Calculated properties

Within LDA, Li10SiP2Se12 (P42mc) (-0.5% uniaxial strain along [100]) is found to have a calculated bandgap of 1.6 eV. Li3SbS4 (lithium tetrathioantimonate) (I4/mmm) (under 1.5 GPa) was studied in PBEsol, where its calculated bandgap equals 0.0 eV. Within PBEsol, W5Mo (C2/m) (+1.2% biaxial strain in the (100) plane) is found to have a calculated bandgap of 0.0 eV. Li2ZnBr2I2 (P1) (under uniaxial strain of +2% in the [010] direction, other dimensions fixed) was studied in HSE06, where its calculated bandgap equals 4.5 eV.